formula & symmetry & method & energy of mixing from Fe2NiPd and Fe2CoPd in the Cmmm structure [meV/atom] & Poisson's ratio (Hill average) & longitudinal speed of sound in a polycrystal [km/s] & transverse speed of sound in a polycrystal [km/s] & elastic Debye temperature [K] \\
\hline
Pd3Ni2CoFe6 & C2/m & DFT-PBEsol & -0.230 & 0.305 & 5.890 & 3.119 & 452.7 \\